DFT results

crystal	symmetry	functional	result
MoW5V4	C2/m, #12	DFT (r2SCAN)	avg. Bader charge (V) 0.69 e; avg. Bader charge (W) -0.51 e; avg. Bader charge (Mo) -0.25 e
ZrSn2Cl8	C2/m	r²SCAN+rVV10	avg. Bader charge (Zr) 2.44 e; avg. Bader charge (Sn) 1.40 e; avg. Bader charge (Cl) -0.65 e
Zn(H2PO4)2·2H2O	P2_1/c, #14	r²SCAN+rVV10	avg. Bader charge (Zn) 1.47 e; avg. Bader charge (H) 0.66 e; avg. Bader charge (P) 3.88 e; avg. Bader charge (O) -1.45 e
PdZrMgSc	P4mm, #99	DFT (r2SCAN)	avg. Bader charge (Sc) 1.33 e; avg. Bader charge (Mg) 1.30 e; avg. Bader charge (Zr) -0.65 e; avg. Bader charge (Pd) -1.97 e